DFT results

Task: estimate the LDA result for Cs₂PbSeSO₈ (R3m, no. 160) (remark: doubtful: it includes the strain energy of another functional's geometry).
Answer: formation energy referenced to the R3̄m phases of Cs₂PbSe₂O₈ and Cs₂PbS₂O₈ 3.227 meV/atom